According to r²SCAN+rVV10, amorphous Ge38In19Te43 (remark: a learned potential made the glass) has a mass per unit volume of 5.694 g cm⁻³, a Young's modulus of 33.5 GPa, a mean coordination number (MCN) of 3.28, a mean nearest-neighbour bond distance of 2.750 angstrom and a formation energy per atom (E$_{form}$) of -0.0468 eV atom⁻¹.